Computed values

Task: estimate the r2SCAN+U+rVV10 result for Cl3 Ti1 (P1̄).
Answer: formation energy -1.90 eV/atom
Experimentally, Cl3 Ti1 (α, BiI3 type, R-3) has a formation enthalpy of -691 kJ/mol, or -1.79 eV/atom.